First-principles data

Within rigid-ion Morse (force field), the (001) surface of Ca2SiO4 (space group C2/c) (8.9 Å film) is found to have a surface energy γ of 0.97 J/m^2.
The (010) facet of orthorhombic NaO (sodium peroxide) (space group Immm) (d_slab = 19.4 Å) was studied in DFT-HSE06, where its surface energy γ equals 0.51 J/m^2.
tetragonal HfTe4(110) (space group P4/mcc) (d_slab = 9.2 Å) was studied in DFT-r2SCAN, where its surface energy γ equals 0.09 J/m^2.
Within vdW-DF2, orthorhombic CaNi2O5(100) (space group Pmmn) (d_slab = 5.4 Å) (remark: doubtful: it includes the strain energy of another functional's geometry) is found to have a surface energy γ of 0.90 J/m^2.
Within DFT-HSE06, monoclinic Ba2In2Bi2P(010) (space group C2/m) (d_slab = 10.8 Å) (remark: doubtful: it includes the strain energy of another functional's geometry) is found to have a surface energy γ of 0.54 J/m^2.
The (110) surface of LaAuSn (space group F-43m) (9.7 Å film) was studied in DFT-r2SCAN, where its surface energy γ equals 1.11 J/m^2.
Within DFT-r2SCAN, monoclinic MoIr4Cu3Al4(100) (space group C2) (d_slab = 8.1 Å) is found to have a surface energy γ of 2.23 J/m^2.
Within DFT-r2SCAN, tetragonal MoRu2Si(110) (space group P4/mmm) (d_slab = 6.0 Å) is found to have a surface energy γ of 2.58 J/m^2.
tetragonal Ta5Mo4Pt(110) (space group P4/mmm) (d_slab = 9.1 Å) was studied in PET-OMAD-S (machine-learned potential), where its surface energy γ equals 2.74 J/m^2.
Within DFT-PBEsol, monoclinic YScIn2N4(010) (space group P2_1/m) (d_slab = 8.3 Å) is found to have a surface energy γ of 2.12 J/m^2.
Within DFT-HSE06, the (010) surface of FeCoPt2 (space group Cm) (4.0 Å film) (remark: doubtful: it includes the strain energy of another functional's geometry) is found to have a surface energy γ of 1.91 J/m^2.
tetragonal Pd5Cu4(110) (space group I4/mmm) (d_slab = 11.4 Å) was studied in DFT-HSE06 (remark: doubtful: it includes the strain energy of another functional's geometry), where its surface energy γ equals 1.43 J/m^2.
Within SevenNet-l3i5 (machine-learned potential), the (100) surface of BaNiGa3 (space group I4mm) (4.4 Å film) is found to have a surface energy γ of 0.48 J/m^2.
The (010) surface of Ca2ScOsO6 (space group P21/c) (5.6 Å film) was studied in DFT-PBEsol (remark: not the ground state), where its surface energy γ equals 1.45 J/m^2.
Within MACE-MPA-0 (machine-learned potential), the (010) surface of PtNiCu3 (space group Imm2) (7.0 Å film) is found to have a surface energy γ of 1.63 J/m^2.
rhombohedral Ta2AlC(11-20) (space group R3m) (d_slab = 4.6 Å) was studied in SevenNet-l3i5 (machine-learned potential), where its surface energy γ equals 2.34 J/m^2.
Within SevenNet-l3i5 (machine-learned potential), tetragonal MgAg2GeTe4(100) (space group I-42m) (d_slab = 15.8 Å) is found to have a surface energy γ of 0.29 J/m^2.
The (10-10) surface of Mg4IrRh3 (space group R-3m) (6.3 Å film) was studied in optB88-vdW (remark: doubtful: it includes the strain energy of another functional's geometry), where its surface energy γ equals 1.91 J/m^2.
orthorhombic Au2Al(001) (space group Pnma) (d_slab = 4.4 Å) was studied in MS-B86bl (remark: doubtful: it includes the strain energy of another functional's geometry), where its surface energy γ equals 1.13 J/m^2.
Within MACE-MPA-0 (machine-learned potential), tetragonal Ti4CuZn(110) (space group P4/mmm) (d_slab = 10.3 Å) is found to have a surface energy γ of 1.64 J/m^2.
orthorhombic CdZn2Te3(100) (space group Cmc2_1) (d_slab = 6.6 Å) was studied in GAM (remark: doubtful: it includes the strain energy of another functional's geometry), where its surface energy γ equals 0.15 J/m^2.
Within DFT-PBEsol, the (010) surface of Fe2CoNi3 (space group Cmmm) (20.9 Å film) is found to have a surface energy γ of 2.71 J/m^2.
monoclinic VPd2NiGe2(100) (space group P2_1/m) (d_slab = 6.2 Å) was studied in DFT-HSE06 (remark: doubtful: it includes the strain energy of another functional's geometry), where its surface energy γ equals 0.96 J/m^2.
monoclinic Sc2Ni2Si(010) (space group C2/c) (d_slab = 10.0 Å) was studied in MACE-MPA-0 (machine-learned potential), where its surface energy γ equals 1.57 J/m^2.